Calculated properties

monoclinic Co3 Ru2 [C2/m] was studied in DFT-LDA, where its D(E) averaged from about 0.2 eV below to about 0.2 eV above E_F equals 1.597 states/eV per atom, its spin polarization near the Fermi level equals -6.66 % and its maximum local spin moment equals 0.833 μ_B. Ni substituting for Ag (next to 9 Ag and 3 Cu) in Ag2Cu5Al5 [P3m1] (1 in 8) was studied in DFT (PBEsol), where its ΔE_sub equals 0.40 eV. Within PET-OMAD-S (machine-learned potential), hexagonal Cu1 In3 La3 Rh2 [P-62m] is found to have a volume of 22.3 Å^3/atom. a tetragonal ordered HgS0.5Te0.5(1 1 0) slab [I-42d] (4.4 Å film) was studied in HSE06 hybrid DFT, where its valence band maximum below the vacuum level equals 5.72 eV. Within AM05, rhodium-site iridium (next to 8 Rh and 4 V) in tetragonal Ga1 Rh6 V1 [P4/mmm] (1 in 24) (remark: doubtful: it includes the strain energy of another functional's geometry) is found to have a ΔE_sub of -0.17 eV. Within HSE06 hybrid DFT, an orthorhombic Al8 Fe1 Rh2(0 0 1) slab [Immm] (16.0 Å film) (remark: not the ground state) is found to have a calculated band gap of 0.00 eV. a cubic Li1 Mg1 Pd1 Sn1(1 1 0) slab [F-43m] (6.8 Å film) was studied in DFT (PBEsol), where its D(E) averaged from about 0.2 eV below to about 0.2 eV above E_F equals 0.400 states/eV per atom. Strontium-site potassium in orthorhombic H2 O2 Sr1 [Pnma] (1 in 8) was studied in r2SCAN meta-GGA, where its ΔE_sub equals 5.52 eV. double perovskite Sr2CrNbO6 was studied in MACE-MPA-0 (machine-learned potential) (remark: not the ground state), where its speed of sound (longitudinal, polycrystalline) equals 7.228 km s⁻¹, its S-wave velocity of the polycrystalline material equals 4.072 km s⁻¹ and its Debye temperature (elastic) equals 575.0 K. Within DFT-LDA, orthorhombic Ga6 La1 Ni2 Pt2 [Amm2] (remark: doubtful: it includes the strain energy of another functional's geometry) is found to have an enthalpy of formation of -0.66 eV atom⁻¹. MgTaRh2 [I4/mmm] was studied in DFT (PBEsol), where its Debye temperature (elastic) equals 357.0 K. Aluminum-site tin in orthorhombic Al1 Cu3 Ni4 [Pmm2] (1 in 4) was studied in DFT (PBEsol), where its D(E) averaged from about 0.4 eV below to about 0.4 eV above E_F equals 0.840 states/eV per atom. Within rigid-ion Morse (force field), rhombohedral Ba1 Ca2 O12 Sr1 Ti2 Zr2 [R3m] is found to have a volume of 13.1 Å^3/atom. Within DFT (PBEsol), tetragonal Al2 Co2 Ni1 Pt1 [P4mm] is found to have a volume of 11.8 Å^3/atom. tetragonal O8 Si2 Ta1 Y1 [I-4m2] was studied in DFT-LDA (remark: doubtful: it includes the strain energy of another functional's geometry), where its enthalpy of formation equals -3.32 eV atom⁻¹. Within HSE06 hybrid DFT, a tetragonal Bi2 Mg1 O6(0 0 1) slab [P42/mnm] (4.9 Å film) is found to have a calculated band gap of 2.33 eV. In the lab, Bi2 Mg1 O6 (P42/mnm) shows a band gap of 1.8 eV (approximate, n-type conducting). Within DFT (PBEsol), an orthorhombic Pd3 Se1(1 1 0) slab [Cmcm] (13.6 Å film) is found to have a γ_surf of 1.17 J/m^2. a tetragonal Ni3 Pt2(1 1 0) slab [I4/mmm] (3.8 Å film) was studied in DFT (PBEsol), where its D(E) averaged from about 0.2 eV below to about 0.2 eV above E_F equals 1.760 states/eV per atom, its spin polarization near the Fermi level equals -50.27 % and its maximum local spin moment equals 0.772 μ_B. Within r2SCAN meta-GGA, strontium-site calcium in tetragonal Co1 Mo1 O6 Sr2 [I4/m] (1 in 6) (remark: not the ground state; doubtful: the run may have ended in a false, metastable or unconverged electronic or spin state) is found to have a D(E) averaged from about 0.4 eV below to about 0.4 eV above E_F of 0.182 states/eV per atom and a spin polarization near the Fermi level of -96.89 %. Within HSE06 hybrid DFT, a monoclinic B1 K3 P2(1 1 0) slab [C2/c] (12.3 Å film) is found to have an electron affinity of 1.24 eV. Within DFT (PBEsol), monoclinic Mg1 Pb7 S1 Se7 [Cm] is found to have a calculated band gap of 0.43 eV. a tetragonal Cd2 In1 Na1 S4(1 0 0) slab [I-42m] (15.1 Å film) was studied in r2SCAN meta-GGA, where its γ_surf equals 0.61 J/m^2. a tetragonal Al1 Co2 Si1(1 1 0) slab [P4/mmm] (7.6 Å film) was studied in DFT-LDA, where its work function equals 5.17 eV. Aluminum-site arsenic in L21 NbRu2Al (1 in 8) was studied in DFT (PBEsol), where its ΔE_sub equals 1.94 eV. a cubic In2 N1 Zr6(1 1 1) slab [Fm-3m] (10.3 Å film) was studied in optPBE-vdW, where its work function equals 4.20 eV. A neutral hafnium vacancy in orthorhombic Hf1 N1 Zr2 [Cmc21] (32-atom cell) was studied in N12, where its D(E) averaged from about 0.4 eV below to about 0.4 eV above E_F equals 0.782 states/eV per atom. Within r2SCAN+D3(BJ), molybdenum-site iron (site 2 of 2) in orthorhombic Mo2 Re1 S8 Zr1 [Pmm2] (1 in 4) is found to have a ΔE_sub of 1.89 eV. Within r2SCAN meta-GGA, cubic In1 Li2 Mg1 [Fm-3m] is found to have a D(E) averaged from about 0.2 eV below to about 0.2 eV above E_F of 0.283 states/eV per atom and an average band velocity magnitude at E_F of 10.58 10⁵ m/s. Within PET-OMAD-S (machine-learned potential), a hexagonal ordered W0.25Mo0.75Ru(11-20) slab [P-6m2] (6.9 Å film) is found to have a γ_surf of 2.94 J/m^2. a tetragonal Ga3 V1(1 0 0) slab [I4/mmm] (3.7 Å film) was studied in PET-OMat-S (machine-learned potential), where its γ_surf equals 1.26 J/m^2. Within HSE06 hybrid DFT, LuAlHF5 [I4mm] is found to have an enthalpy of formation of -3.36 eV atom⁻¹. Within HSE06+D3, a sheet of LaHCl2 [R3m] (3 layers) is found to have a calculated band gap of 5.78 eV.